ZnO(10-10) (wurtzite, clean surface), Cl atom (in Cl3Si; bonded to Si, and to Zn of the surface) of the adsorbed product of the step SiCl3* → SiCl2* + Cl* (earlier: Si2Cl6 dissociates at its bond to SiCl3; SiCl3 = trichlorosilyl), surface concentration Γ = 0.75 nm⁻² by PBEsol ΔSCF on r²SCAN+rVV10 geometries (remark: its lab check passed, but had no case like this; the product may have lower forms) -> binding energy Eb of the chlorine 2p3/2 level with respect to the vacuum level of the surface without adsorbates (calibrated to one measured line) 204.63 eV
bare β-Ga2O3 (010) surface, Cl atom (in Cl4Ta; bonded to Ta, and to Ga of the surface; Cl-Ta 2.40 Å, Cl-surface Ga 2.36 Å; one of 2 alike) of reacted TaCl5 (split into Cl4Ta (on Ga and O) and Cl (on Ga)), surface concentration Γ = 0.73 nm⁻² by PBEsol ΔSCF on r²SCAN+rVV10 geometries (remark: its lab check passed, but had no case like this; the surface is metastable, as it has a lower form; other products may be lower) -> binding energy Eb of the chlorine 2p3/2 level with respect to the vacuum level of the surface without adsorbates (calibrated to one measured line) 205.47 eV
hydroxylated monoclinic HfO2(001) surface (7.6 bridging OH/nm²), Cl atom (bonded to Hf of the surface; accepting an H bond from O) of reacted AlCl3 (split into AlCl2 (on Hf and O) and Cl (on Hf)), surface concentration Γ = 0.95 nm⁻² by HSE06 ΔSCF on r²SCAN+rVV10 geometries (remark: its lab check passed, but had no case like this; other products may be lower) -> binding energy Eb of the chlorine 2p3/2 level with respect to the vacuum level of the surface without adsorbates (calibrated to one measured line) 202.66 eV
α-cristobalite SiO2(101) with 4.9 OCH3 per nm², Cl atom (bonded to Hf; one of 4 alike) of intact adsorbed HfCl4, coverage 0.61 per nm² by PBEsol ΔSCF on r²SCAN+rVV10 geometries (remark: its lab check passed, but had no case like this) -> binding energy Eb of the chlorine 2p3/2 level with respect to the vacuum level of the surface without adsorbates (calibrated to one measured line) 203.05 eV